| Crystal | System | Method | Remark | Result |
|---|---|---|---|---|
| As vacancy close to the In0.5Ga0.5As(110)/Al2O3 interface | 9.1 Å into the In0.5Ga0.5As from interface 2, the lower (110) face of In0.5Ga0.5As against Al2O3, at a site bonded to 2 Ga + 2 In | HSE06 | one site in one model; one charge is only metastable; this method missed its lab check | E_T,vert(+1→0) − E_V(In0.5Ga0.5As) 1.22 eV; lattice relaxation energy following the vertical +1 → 0 transition 0.41 eV; E_T,vert(0→+1) − E_V(In0.5Ga0.5As) 0.38 eV; lattice relaxation energy following the vertical 0 → +1 transition 0.42 eV; total mass-weighted displacement, +1/0 6.0 amu^½ Å |
| As vacancy in the interfacial region of pseudomorphic In0.5Al0.5As on In0.5Ga0.5As(001) | 0.7 Å into the In0.5Ga0.5As from interface 1, at a site bonded to 1 Al + 1 Ga + 2 In | HSE06 | one site in one model; one charge is only metastable; this method missed its lab check; includes rebonding | E_T,vert(0→-1) − E_V(In0.5Ga0.5As) 1.11 eV; lattice relaxation energy following the vertical 0 → -1 transition 0.40 eV; E_T,vert(-1→0) − E_V(In0.5Ga0.5As) 0.38 eV; lattice relaxation energy following the vertical -1 → 0 transition 0.32 eV; total mass-weighted displacement, 0/-1 8.2 amu^½ Å |